Al₃Cu₇ (Cm, no. 8); PET-OMat-S (machine-learned potential); volume: 12.8 Å³/atom